DFT results

## ScYNaKSe4 [P2/m]
HISS results
theoretical smallest valence-to-conduction band gap at the same k-point: 2.914 eV

## PdSrF6 [R-3m]
DFT-HSE06 results
theoretical smallest valence-to-conduction band gap at the same k-point: 4.172 eV

## CsRb2NaF4 [Imm2]
DFT-PBEsol results
theoretical smallest valence-to-conduction band gap at the same k-point: 5.058 eV

## NaO2Cl [Cmcm]
r²SCANh results
theoretical smallest valence-to-conduction band gap at the same k-point: 4.359 eV

## CsVCl6 [C2/m]
DFT-HSE06 results
theoretical smallest valence-to-conduction band gap at the same k-point: 2.061 eV

## BiZnSrNa [F-43m], lattice parameters set to NaSrHgBi values
DFT-r2SCAN results
theoretical smallest valence-to-conduction band gap at the same k-point: 0.457 eV

## Ga2AsSb [Pmm2]
M06-SX results
theoretical smallest valence-to-conduction band gap at the same k-point: 0.659 eV
experimental value: GaAs0.5Sb0.5 (alloy, F-43m): band gap 0.81 eV

## ZnSbO2F [P2_1/m]
DD-r²SCANH+SOC results
theoretical smallest valence-to-conduction band gap at the same k-point: 5.042 eV

## thortveitite-type YDS
DFT-HSE06 results
theoretical smallest valence-to-conduction band gap at the same k-point: 6.595 eV

## SnGe5 [Imm2], biaxially strained by +3% in the (010) plane
DFT-HSE06 results
remark: doubtful
theoretical smallest valence-to-conduction band gap at the same k-point: 0.216 eV

## AgIn2AsS2 [I-4m2]
PBE0 results
theoretical smallest valence-to-conduction band gap at the same k-point: 1.446 eV

## B4N2PAs [R3m], -1.5% uniaxial strain along [0001], other dimensions held
DFT-HSE06 results
theoretical smallest valence-to-conduction band gap at the same k-point: 1.696 eV
energy difference ΔE with respect to the unstrained lattice: 3.994 meV atom⁻¹
uniaxial stress (tension positive): -9.498 GPa

## RbCsHCl [R3m], biaxially strained by -0.8% in the (0001) plane
DFT-HSE06 results
theoretical smallest valence-to-conduction band gap at the same k-point: 4.508 eV
energy difference ΔE with respect to the unstrained lattice: 0.281 meV atom⁻¹
direction-averaged in-plane stress σip (positive for tension): -0.160 GPa

## ScBa2O3F [P4/nmm], lattice parameters set to Ba2YO3F values
DFT-HSE06 results
theoretical smallest valence-to-conduction band gap at the same k-point: 5.410 eV

## Al3P2As [P3m1], biaxially strained by +2.25% in the (0001) plane
DFT (LDA) results
theoretical smallest valence-to-conduction band gap at the same k-point: 2.030 eV

## ordered Mg0.5Cd0.5SiP2 [I-4], +2.4% biaxial strain parallel to (001), zero out-of-plane strain
DFT-HSE06 results
theoretical smallest valence-to-conduction band gap at the same k-point: 2.085 eV
energy difference ΔE with respect to the unstrained lattice: 13.32 meV atom⁻¹
direction-averaged in-plane stress σip (positive for tension): 4.021 GPa